| Compound | Space group | Theory | Atomic volume [A^3/atom] |
|---|---|---|---|
| orthorhombic AgAuO2 (silver gold oxide) | Pmmm | DFT-r2SCAN | 15.2 |